DFT results

CePu2PN5 in I4/mcm / r²SCAN / resistivity times mean free path along worst axis: 198 ×10⁻¹⁶ Ω m² / spin polarisation of current: 100 %
IrSF in P3m1 / r2SCAN+rVV10 / volume: 15.2 Å³ per atom
CsRbMgBr4 in P21/m / r2SCAN+rVV10 shifted to the HSE06 gap / refractive index at long wavelengths: 1.68 / electronic permittivity: 2.81 / refractive index at 589 nm: 1.70 / birefringence at long wavelengths: 0.011 / birefringence at 589 nm: 0.011 / Abbe number: 38
CaYO(BO3) in Pnma / r2SCAN shifted to the HSE06 gap / refractive index at long wavelengths: 1.74 / electronic permittivity: 3.03 / refractive index at 589 nm: 1.76 / birefringence at long wavelengths: 0.031 / birefringence at 589 nm: 0.032 / Abbe number: 58
LiMo6Cl13 in P-1 / r2SCAN+U / electrons per atom (filled shells, Mo 4d): 4.9 / band centre from the valence band top (filled shells, Mo 4d): -2.02 eV / electrons per atom (filled shells, Cl 3p): 5.4 / band centre from the valence band top (filled shells, Cl 3p): -2.95 eV
Ba4RhRe2O12 in R3m / r²SCAN / electrons per atom (filled shells, Ba 5p): 5.9 / band centre from the Fermi level (filled shells, Ba 5p): -13.13 eV / electrons per atom (filled shells, Rh 4d): 7.2 / band centre from the Fermi level (filled shells, Rh 4d): -3.91 eV / electrons per atom (filled shells, Re 5d): 3.9 / band centre from the Fermi level (filled shells, Re 5d): -7.07 eV
RbZrS2F in P21/m / r²SCAN / r2SCAN gap without the coupling: 2.08 eV
AgIr(SO4)2 in C2/m, 193Ir Mössbauer spectroscopy / r²SCAN / isomer shift against Ir metal (Ir): -2.85 mm/s
La3Mg2Pd3 in P63/mcm / r²SCAN / mean Bader basin volume (La): 26.0 Å³ / mean Bader basin volume (Mg): 8.1 Å³ / mean Bader basin volume (Pd): 32.9 Å³
La6PdIn3 in P21/m / r²SCAN / mean Bader charge (La): 0.98 e / mean Bader charge (Pd): -1.86 e / mean Bader charge (In): -1.33 e
La2Pt5Zn3 in Ibam / r²SCAN / states at the Fermi level per eV per atom of its element (La 5d): 0.38 / states at the Fermi level per eV per atom of its element (La 4f): 0.048 / states at the Fermi level per eV per atom of its element (Pt 5d): 0.13 / states at the Fermi level per eV per atom of its element (Zn 3d): 0.007
PrSmBr5 in P21/m / r2SCAN+rVV10 shifted to the HSE06 gap / refractive index at long wavelengths: 2.35 / electronic permittivity: 5.50 / refractive index at 589 nm: 2.21 / birefringence at long wavelengths: 0.333 / birefringence at 589 nm: 0.662 / onset of direct absorption at 1 per μm: 1.11 eV